First-principles data

LAK gives CrN [I4/mmm] a theoretical bandgap energy of 0.17 eV.